Computed values

InAs, (110) film, about 11 Å thick | GGA-PBEsol | lattice parameter a 4.312 Å | b lattice parameter 6.098 Å | mean NN distance 2.625 Å | thickness between the outermost atoms 9.108 Å
Pb2SnHfO6 (P4mm) | GGA-PBEsol | lattice parameter a 5.781 Å | unit cell dimension c 4.161 Å | volumetric mass density 9.644 g/cm^3 | mean NN distance 2.136 Å | average distance from Pb to its 8 nearest neighbors 2.746 Å
Mo1 N3 W2 (P-6m2, no. 187), Se atom occupying a N lattice site (next to 6 W), doped at 1 in 12, biaxially strained by +2% in the (0001) plane | GGA-PBEsol | lattice parameter a 2.901 Å | unit cell dimension c 8.712 Å | average distance from the dopant site to its 6 nearest neighbors 2.404 Å | volume change per atom 2.846 %
Sc1 Te1 (P63/mmc, no. 194), Zr atom occupying a Sc lattice site, x_Zr = 25% | r²SCAN | lattice parameter a 4.147 Å | unit cell dimension c 13.65 Å | average distance from the dopant site to its 6 nearest neighbors 2.947 Å | volume change per atom -0.358 %
Hf1 Pd2 Si4 Ta1 (Pm, no. 6), Pt atom occupying a Pd lattice site (site 1 of 2), (100) biaxial strain ε_∥ = -1% (ordered-cell indexing), 25% Pt | GGA-PBE | lattice parameter a 4.951 Å | b lattice parameter 3.578 Å | unit cell dimension c 7.188 Å | average distance from the dopant site to its 6 nearest neighbors 2.605 Å | volume change per atom 0.050 %
Al2 Co1 (P-3m1, no. 164) | GGA-PBE | lattice parameter a 2.749 Å | unit cell dimension c 12.96 Å | volumetric mass density 4.422 g/cm^3 | mean NN distance 2.567 Å | minimum distance between any two atoms 2.442 Å
Cu3 S1 Se3 Ta1 (R3m, no. 160), Sn atom occupying a Ta lattice site, 1 out of 4 | GGA-PBEsol | lattice parameter a 7.801 Å | unit cell dimension c 9.765 Å | average distance from the dopant site to its 4 nearest neighbors 2.542 Å | volume change per atom -0.596 %
ordered GaP0.4As0.4Sb0.2 (Cm, no. 8) | GGA-PBEsol | lattice parameter a 13.27 Å | b lattice parameter 4.002 Å | unit cell dimension c 9.790 Å | volumetric mass density 5.009 g/cm^3 | mean NN distance 2.401 Å | β (conventional cell) 119.5 deg
ordered Ga0.5Al0.5P0.5Sb0.5 (P3m1, no. 156) | GGA-PBEsol | lattice parameter a 4.087 Å | unit cell dimension c 6.778 Å | volumetric mass density 4.224 g/cm^3 | mean NN distance 2.450 Å | minimum distance between any two atoms 2.375 Å
ordered HgS0.5Te0.5 (R3m, no. 160) | r²SCAN | lattice parameter a 4.428 Å | unit cell dimension c 21.75 Å | volumetric mass density 7.567 g/cm^3 | mean NN distance 2.638 Å | minimum distance between any two atoms 2.547 Å
Ge1 Pt2 (P31m, no. 157) | GGA-PBEsol | lattice parameter a 6.760 Å | unit cell dimension c 3.460 Å
Al3 As7 Ga4 (P1, no. 1), Si atom occupying an As lattice site (site 6 of 7), 1 out of 14 | LDA | lattice parameter a 3.955 Å | b lattice parameter 6.913 Å | unit cell dimension c 12.02 Å | average distance from the dopant site to its 4 nearest neighbors 2.413 Å | volume change per atom 0.069 %